{"compound": "Pt4GeSi", "space_group": "C2/m", "system": "Sb substituting for Si, 1 in 4", "method": "r2SCAN meta-GGA", "density of states N(E) averaged over approximately EF ± 0.4 eV [states/eV per atom]": 0.259}